With DFT (PBE), we obtain for CsLaGeS4 in P2_1 a mass per unit volume of 3.66 g/cm^3, an E_compound − E_competing phases of -37 meV/atom and a cohesive energy Ec of 4.34 eV atom⁻¹. As measured, CsLaGeS4 (orthorhombic) has a density of 3.938 g/cm³ (single crystal, 100 K, X-ray density).
Calculations on SrZn2As2 in I4/mmm with DFT (r2SCAN) yield a volume per atom of 21.7 Å³/atom.
With DFT (r2SCAN), we obtain for La2MgCrO6 in P-1 a volume per atom of 11.8 Å³/atom.
Calculations on Ta2WRh in Fm-3m with DFT (r2SCAN) yield a volume per atom of 16.3 Å³/atom.